{"compound": "Sr2PtGa4Sn2", "space_group": "I4/mmm, no. 139", "method": "DFT-r2SCAN", "field gradient Vzz (Pt) [×10²¹ V/m²]": 2.36, "field gradient's asymmetry (Pt)": 0.00}
{"compound": "Sc6AuBi2", "space_group": "P-62m", "system": "197Au Mössbauer spectrum", "method": "DFT-r2SCAN", "quadrupole splitting (Au) [mm/s]": 0.90, "field gradient Vzz (Au) [×10²¹ V/m²]": 8.50, "field gradient's asymmetry (Au)": 0.00}
{"compound": "SrPtAuBi2", "space_group": "P21/m, no. 11", "method": "r²SCAN+rVV10", "field gradient Vzz (Au) [×10²¹ V/m²]": 4.78, "field gradient's asymmetry (Au)": 0.55, "quadrupole coupling size (Au) [MHz]": 63.3, "highest NQR line (Au) [MHz]": 33.2}
{"compound": "Sc2Pd8Au", "space_group": "C2/m, no. 12", "method": "DFT-r2SCAN", "quadrupole coupling size (Au) [MHz]": 50.0, "highest NQR line (Au) [MHz]": 28.4}
{"compound": "ScTaFeRu", "space_group": "F-43m, no. 216", "method": "DFT-r2SCAN", "remark": "The state that began with all its spins parallel has lost its moments, and lies 9.5 meV per spin above this order in r2SCAN, which is far less than parallel spins do in the model. So its spins don't follow the model, and none of these values can be relied on", "Curie Weiss temperature [K]": -107}
{"compound": "Na2PtSe2", "space_group": "Cmc21, no. 36", "system": "Se vacancy, site 4a at 0 0.05 0.26", "method": "DD-RSH-CAM", "transition level above valence band (+1/0) [eV]": 0.75, "transition level below conduction band (+1/0) [eV]": 1.63, "transition level above valence band (0/-1) [eV]": 1.97, "transition level below conduction band (0/-1) [eV]": 0.41, "transition level above valence band (-1/-2) [eV]": 2.11, "transition level below conduction band (-1/-2) [eV]": 0.27}
{"compound": "SrLaCu", "space_group": "Pmma", "method": "DFT-r2SCAN", "resistivity times mean free path along worst axis [×10⁻¹⁶ Ω m²]": 68.1}
{"compound": "Ge/GaPSb (Sb content 37.5%) heterostructure on a (110) Ge substrate", "method": "HSE06 + SOC", "theoretical second layer's gap [eV]": 1.361}